HgTeSe₂, substitutional Sb on the Se site (Sb_Se) in a sheet, 1/24 substitution by HLE17 -> net spin magnetization integrated over the cell 1 μB, max. atomic spin moment ms 0.102 μB
Y₂RuIr₃Si₄ (C222), substitutional In on the Si site (In_Si) (site 2 of 3), 1/12 substitution by HSE06 hybrid DFT -> DOS within ~0.4 eV of EF 0.377 states/eV per atom
KInTe₂ (I4/mcm), neutral Te-on-In antisite defect (Te_In), 32-atom host supercell, chemical potentials taken from the elemental phases by HSE06 hybrid DFT (remark: doubtful: it includes the strain energy of another functional's geometry) -> energy of formation 2.76 eV
(110)-oriented BaAg₂Sb₂ surface (P4/nmm), film 7.2 angstroms in thickness by DFT (PBEsol) -> work function Φ 4.06 eV
rutile VO2 (P42/mnm), (101) surface, 4.8 Å film by HSE06 hybrid DFT -> max. atomic spin moment ms 0.870 μB
Hf₂V₂C₃N (Pmmm), neutral H interstitial defect (Hᵢ), 32 atoms per supercell by HSE06 hybrid DFT -> DOS within ~0.4 eV of EF 0.342 states/eV per atom
TiGeTe₄ (Cmc2₁), free-standing 2D crystal, N = 2 layers by HISS+SOC -> E_vac − E_CBM 3.97 eV
(001)-oriented TaNb₂Mo₃ surface (Pmma), film 9.6 angstroms in thickness by DFT (PBEsol) -> calculated energy gap 0.00 eV
(100)-oriented tetragonal MoGe₂ surface, film 4.9 angstroms in thickness by r²SCAN+SOC -> surface formation energy 1.81 J/m²
YZnPO (C2/m) by r2SCAN meta-GGA -> volume 16.4 Å³ per atom
Zr₂Si (P6̄2m) by DFT-LDA -> E_form -0.78 eV per atom; vs measured: Zr2Si (I4/mcm): formation enthalpy = -210 kJ/mol (298 K)
MnFe₂Pt₂Ni₅ (C2/m), neutral Pt-on-Ni antisite defect (Pt_Ni) (next to 4 Fe, 3 Mn, 4 Ni and 1 Pt), 30-atom host supercell, chemical potentials taken from the elemental phases by r²SCAN+rVV10 (remark: doubtful: it includes the strain energy of another functional's geometry) -> energy of formation -0.48 eV
LiTbCu₂P₂ (C2/m), substitutional Mg on the Li site (Mg_Li), 1/4 substitution by DFT (PBEsol) -> DOS within ~0.4 eV of EF 1.049 states/eV per atom, spin polarisation in the vicinity of the Fermi level -88.92 %, net spin magnetization integrated over the cell 23.32 μB, max. atomic spin moment ms 5.796 μB
(100)-oriented TiPd₅Cu₂ surface (I4/mmm), film 5.9 angstroms in thickness by EAM (force field) -> surface formation energy 1.58 J/m²
SrSbAsO6 (P312), neutral Cu interstitial, 27-atom cell, from the pure elements by r²SCAN+rVV10 -> energy of formation 3.24 eV
CaMg₂Au₂ (P2/m), substitutional Ni on the Au site (Ni_Au), 1/12 substitution by HSE06 hybrid DFT -> DOS within ~0.4 eV of EF 0.388 states/eV per atom
SrPd₂SiAs (I4mm), neutral As monovacancy (V_As), 25 atoms per supercell by r2SCAN meta-GGA -> DOS within ~0.4 eV of EF 0.455 states/eV per atom
theta-Al₂Cu, neutral Cu monovacancy (V_Cu), 24-site supercell, μ_Al at the Al-rich limit by r2SCAN meta-GGA -> energy of formation 0.67 eV
α-LaS2 (P21/c) by DFT (PBEsol) -> E_form -1.94 eV per atom; vs measured: LaS2 (phase not stated): formation enthalpy = -156.7 kcal/mol (298 K)
BaCaAg2Zn2 (P-3m1), (11-20) surface, 9.3 Å film by HSEsol+SOC (remark: doubtful: it includes the strain energy of another functional's geometry) -> surface formation energy 0.72 J/m²
TiAlN (I4̄m2), neutral Ti monovacancy (V_Ti), 30 atoms per supercell by r2SCAN meta-GGA -> mean outward relaxation of the nearest neighbours around the defect 0.041 angstrom, maximum host-atom displacement 0.176 angstrom
Sc₃InO₂ (Pmmn), substitutional Ge on the In site (Ge_In), 1/4 substitution by HSE12 -> DOS within ~0.4 eV of EF 0.212 states/eV per atom
Y₅Si₃ (P6₃/mcm), substitutional Zr on the Y site (Zr_Y) (8-fold site), 1/20 substitution by r²SCAN+SOC -> energy of substitution 0.32 eV
Ba₂PdZn₄Ge₃ (C222), substitutional Cu on the Zn site (Cu_Zn) (site 3 of 3), 1/12 substitution by DFT (PBEsol) -> energy of substitution 0.30 eV